formula	space group	system	theory	remark	result
VNbCN	No. 187	-	DFT (PBEsol)	-	average volume per atom 11.4 A^3/atom
Ga<sub>6</sub>N<sub>5</sub>P	No. 8	-	MACE-MPA-0 (machine-learned potential)	-	Debye temperature derived from elastic moduli 491.7 K
Ag<sub>2</sub>Cu<sub>7</sub>Sn<sub>2</sub>Sb	No. 156	-	DFT (PBEsol)	-	D(E) averaged from about 0.4 eV below to about 0.4 eV above E<sub>F</sub> 0.243 states/eV per atom
Ba<sub>3</sub>ZrTi<sub>2</sub>O<sub>9</sub>	No. 25	sheared by +3.38% between the [100] and [010] axes	DFT (PBE)	-	theoretical E<sub>gap</sub> 2.11 eV
OsO<sub>3</sub>	No. 221	-	optB88-vdW	-	average volume per atom 13.2 A^3/atom
LaLuO<sub>3</sub>	No. 156	-2.4% (0001) biaxial strain	SCAN	-	elastic strain energy 15.14 meV per atom; average of the two in-plane principal stresses (tension taken as positive) -7.416 GPa
rutile-type ZrO2	P42/mnm	-0.75% biaxial strain in the (001) plane	DFT (PBEsol)	-	elastic strain energy 1.724 meV per atom; average of the two in-plane principal stresses (tension taken as positive) -2.595 GPa
TiSe<sub>2</sub>	-	two-dimensional structure	CHGNet 0.3.0 (machine-learned potential)	without LO-TO splitting	maximum zone-center phonon frequency (no LO-TO splitting) 236 cm-1